Calculated properties

tetragonal beta-Bi₂O₃; HSEsol; theoretical bandgap: 2.64 eV [experimental value: band gap = 2.58 eV (β, tetragonal)]
ordered K₀.₇₅Na₀.₂₅C₆ (#25); r²SCAN; calculated density: 2.15 g cm⁻³; decomposition energy ΔEd (compound minus competing phases): 24 meV/atom; E_coh: 6.68 eV atom⁻¹; density of states at the Fermi level: 0.24 per eV per atom
CuTi₃₅N₃₆ (copper titanium nitride) (#123), neutral N vacancy defect; r²SCAN; total magnetic moment difference (cell with one vacancy minus perfect cell): 0.00 Bohr magnetons
Na₂AgSb (sodium silver antimonide) (#63); HSE; theoretical bandgap: 1.06 eV
Al₂Hg₃Li₂Mg₂S₉ (#8); r²SCAN+rVV10; calculated density: 4.21 g cm⁻³; decomposition energy ΔEd (compound minus competing phases): 49 meV/atom; E_coh: 3.52 eV atom⁻¹
Na3Fe6Co18SiP14 (Cmm2); r²SCAN; compression modulus: 147 GPa
CaPb2MgTe2O12 (P-3); r²SCAN with spin-orbit coupling; r2SCAN spin splitting at the valence band maximum: 0.000 meV; valence-band-edge Rashba constant calculated with r²SCAN: 0.00 eV Å; conduction-band-edge spin splitting calculated with r²SCAN: 0.000 meV; Rashba coupling strength αR at the bottom of the conduction band in r2SCAN: 0.00 eV Å; valence-band-edge valley splitting calculated with r²SCAN: 0.000 meV
LiGe6(BF4)N6F6 (P21), (001) surface; r²SCAN+rVV10 (remark: from the mean of two faces 0.4 eV apart); semi-local DFT electron affinity (EA): 5.82 eV; ionization energy (IE) calculated with a semilocal XC functional: 9.33 eV
Be₃Cs₁₁F₁₃Ge₄ (#146); r²SCAN; calculated density: 4.14 g cm⁻³; decomposition energy ΔEd (compound minus competing phases): 51 meV/atom; E_coh: 3.93 eV atom⁻¹
Pt₂B (platinum boride) (#164), (01-11) surface; r²SCAN+rVV10; E_surf: 1.61 J/m^2
Hf(CN2)2 (P42/mnm), interstitial He; r²SCAN (remark: in a cell of 28 atoms); binding energy (BE) of one additional He atom: 0.01 eV; V(host + one He atom) − V(host): -0.5 Å3
Cl₃GaNi₁₂Te₂₀ (#164); r²SCAN+rVV10; magnetic moment per atom: 0.00 μB/atom
Ba8Hf3Sb4O24 (Pm-3m); HSE; theoretical bandgap: 4.72 eV
Al2Zr2S2F7 (I4/mmm), (110) surface; r²SCAN; E_surf: 0.72 J/m^2
Y3NiSi3 (Imm2); r²SCAN; compression modulus: 96 GPa
Pd-Al compound Pd₂Al₅ (#139), (110) surface; GGA-PBEsol; WF: 4.58 eV
Y₆ZrTe₈ (yttrium zirconium telluride) (#2), (210) surface; r²SCAN; r2SCAN E_ads(H₂, molecular): -0.33 eV
Sn(IO3)4 (P-1); r²SCAN+rVV10; formation energy per atom: -0.58 eV atom⁻¹
B₃CKN₂ (#38); HSE; theoretical bandgap: 1.36 eV
WAlSi (tungsten aluminum silicide) (#43); r²SCAN; cell volume per atom: 14.2 Å3/atom
B₇F₂N₅O₂ (#4); HSE; theoretical direct band gap: 6.12 eV
Ge₃HfMgO₉ (#148); DD-r²SCANH with spin-orbit coupling; DD-r2SCANH minimum direct gap minus fundamental gap: 0.11 eV
FGdLa₃O₂₃W₆ (#1); r²SCAN; cell volume per atom: 14.7 Å3/atom
As₂O₉Sr₅ (#4); HSEsol; formation energy per atom: -2.47 eV atom⁻¹